DFT results

* L12 InAg$_3$, substitutional lithium impurity at the indium site, sublattice concentration 1/8: DFT (LDA) (remark: doubtful: it includes the strain energy of another functional's geometry) substitution energy -0.57 eV
* CrB-type NbB (space group Cmcm), Pt substituting for Nb, 1 in 14: DFT-PBEsol substitution energy 2.26 eV